{"formula": "the reaction CCHCCCHCHCC* → CCCHCHCC* + CHC* on Rh(100)", "xc": "optB88-vdW//rev-vdW-DF2", "remark": "not checked against measurements", "ΔE_r (each adsorbed species calculated separately) [eV]": -0.35}
{"formula": "bare tetragonal SrTiO3(001), SrO-ended", "case": "ordered monolayer of the alcohol C18H38O (R-OH → RO* + H*, R = octadecyl, H* on a surface anion), molecules packed at 4.95 per nm², 3 to a cell", "xc": "optB88-vdW on rev-vdW-DF2 geometries", "remark": "this kind of calculation missed its lab check; such changes were mostly too negative", "coating-induced vacuum level shift without band bending [eV]": 1.82}
{"formula": "reaction Co(acac)3* → Co(acac)2* + acac* on Si-terminated CoSi2(111) precovered with 6.1 H per nm²", "case": "1.49 nm² cell, acac: acetylacetonate", "xc": "r²SCAN+rVV10//rev-vdW-DF2", "remark": "the same calculation in rev-vdW-DF2 missed its lab check on clean surfaces' barriers; DFT didn't follow the whole path", "intrinsic activation energy of the surface step, from the adsorbed reactant [eV]": 1.18, "apparent activation energy relative to the gas-phase reactant [eV]": 0.18}
{"formula": "amorphous InGaZnO4 with 6.9 OH per nm²", "case": "band of the bend of OH bonded to Ga and In (the lower in wavenumber of 2 such; one mode per cell) at the reacting site before the step O-MoO2Cl* + H2O → O-MoO2(OH)* + HCl (earlier: MoO2Cl2 binds at O-H and loses Cl as HCl), 1.2 nm² cell", "xc": "r²SCAN+rVV10", "remark": "not checked against measurements; one small patch, and a learned potential made the glass", "IR band intensity per simulation cell (electric field along the surface normal) [km/mol]": 4.7}